First-principles data

Within PBEsol, In2Al5As4Sb3 (R3m) (-0.75% uniaxial strain along [0001]) is found to have a volume of 27 Å³/atom.

TaO2 (I41/amd) was studied in RPA@r2SCAN, where its formation energy per atom equals -2.7 eV/atom.

Within PBEsol, Ba4MgAgSn4 (Cm) (+6.75% shear strain between [100] and [010]) is found to have a calculated VBM–CBM gap of 0.0 eV.

V5Ir (Cmmm) was studied in PBEsol (remark: doubtful: two programs disagree under PBEsol), where its optical extinction coefficient at a wavelength of 589 nm equals 4.026 and its optical extinction coefficient at a wavelength of 193 nm equals 2.583.

LaFCl2 (R3m) (+0.5% uniaxial strain along [1-100]) was studied in vdW-DF2, where its calculated minimum direct energy gap equals 3.553 eV.

SnGe11Si2 (R3m) (at 6 GPa) was studied in evGW0@r2SCAN (remark: doubtful), where its calculated VBM–CBM gap equals 0.4 eV.

CuZnInSe3 (Cm) was studied in MACE-MPA-0 (machine-learned potential), where its formation energy per atom equals -0.5 eV/atom.

ordered K2PtTe1.5Se0.5 (Cm) (-0.8% biaxial strain in the (100) plane) was studied in AM05 (remark: doubtful), where its electron effective mass m* equals 0.40 mₑ.

Within r2SCAN, SrMn7O12 (Im-3) (-1% biaxial strain in the (001) plane) (remark: doubtful: two programs disagree under PBEsol) is found to have a spin polarization near the Fermi level of 99.94 %.

Within HSE06, HfZrIr2Co2In2 (P-4m2) (-2.4% biaxial strain in the (001) plane) is found to have a calculated VBM–CBM gap of 0.0 eV.

Within PBEsol+DMFT, PdCo2PtGe2 (Amm2) is found to have a largest local d moment surviving at long times in the paramagnet of 0.754 μB, a maximum short-time (τ = 0) d-shell moment of 1.543 μB and a quasi-particle mass in units of the bare band mass of 2.434.

Hf4ZrSnN8 (Amm2) (+2.4% uniaxial strain along [010], other dimensions held) was studied in HSE06, where its calculated minimum direct energy gap equals 1.476 eV.

Cr3NiP4 (Cc) was studied in PET-OMat-S (machine-learned potential), where its speed of sound (shear waves, polycrystal) equals 4.208 km s⁻¹ and its θD^el equals 599.5 K.

Within PBEsol, ordered CdMo0.5W0.5O4 (I-4) is found to have a calculated minimum direct energy gap of 2.577 eV.

SrCaIn2Al2Te8 (P422) was studied in PBEsol, where its volume equals 33 Å³/atom.

Within r2SCAN+D3(BJ), C36H30Te6 (P-1) is found to have a formation energy per atom of 0.1 eV/atom.